Calculations on ZrSe2 (P2_1/c) with rVV10 yield an elastic Debye temperature of 253.1 K.

When Pd (Fm-3m) is measured, the Debye temperature is 283 K (calorimetric, low-temperature specific heat). With SevenNet-l3i5 (machine-learned potential), we obtain for Pd an elastic Debye temperature of 289.9 K.

Calculations on ZnScAlO4 (Imma) with PBEsol yield an elastic Debye temperature of 659.8 K.

With PBEsol, we obtain for ZrVCN (P4/mmm) (remark: doubtful) an elastic Debye temperature of 773.1 K.

Calculations on GeSi7 (P-4m2) with GFN1-xTB (tight binding) yield an elastic Debye temperature of 497.3 K.

With PBEsol, we obtain for cubic CsCdCl3 (Pm-3m) an elastic Debye temperature of 215.9 K.

With PBE, we obtain for Li2TaPO6 (R3) an elastic Debye temperature of 736.4 K.

Calculations on ScInAlN3 (P3m1) with LDA yield an elastic Debye temperature of 713.4 K.